First-principles data

InPb(11-20) (#166) (film thickness 14.0 Å) was studied in RPBE (remark: doubtful: it includes the strain energy of another functional's geometry), where its surface energy γ equals 0.30 J/m2.
Within PET-OMAD-S (machine-learned potential), potassium bismuth sulfide(11-20) (#166) (film thickness 8.3 Å) is found to have a surface energy γ of 0.36 J/m2.